Calculated properties

r2SCAN gives Zr4SiC3(0001) (space group P6_3/mmc) (slab: large) a ΔE_Cl* (r2SCAN) of -3.51 eV.